Simulation summary

C on Si's site near the interface of nitrided SiO2 on 4H-SiC(11-20), 2.3 Å into the 4H-SiC from interface 2, at a site bonded to 3 C + 1 N
functional: HSE06 hybrid DFT
remark: one site in one model; shallow levels aren't counted
stable charge state across the 4H-SiC band gap: 0.00 e